{"formula": "hexagonal Cs6AgAuO2", "sg": "P-6m2, hexagonal", "xc": "hybrid DFT (HSE06)", "theoretical smallest direct gap [eV]": 2.299}
{"formula": "orthorhombic SrSn3Ti4O12", "sg": "Amm2, orthorhombic", "case": "uniaxial strain ε = -1% along [010]", "xc": "M06-SX", "theoretical smallest direct gap [eV]": 2.835}
{"formula": "monoclinic C6H6BFO2", "sg": "P21/c, monoclinic", "case": "(010) biaxial strain, ε = +2%", "xc": "GW (G0W0@PBE)", "theoretical smallest direct gap [eV]": 6.455}
{"formula": "Cs2PdCdBr6", "sg": "I4/mmm", "xc": "DD-r²SCANH", "theoretical smallest direct gap [eV]": 2.454, "median energy of the optical transitions [eV]": 7.690}